* a free-standing (101) film of 6 cation layers cut from tetragonal (P42/nmc) HfO2, indexed on a 3.6 × 3.6 × 5.2 Å cell, bare, doped with 1 Al for Hf and 1 F for O per 45 Å² cell, dopants in the outermost cation layer: PBEsol on r2SCAN+rVV10 geometries (remark: not checked against measurements; the doped film is only metastable) solution energy (taking up corundum and HF and giving off monoclinic HfO2 and H2O) -0.827 eV per Al, change in vacuum-level offset upon doping (face nearer the dopants minus far face) 0.10 eV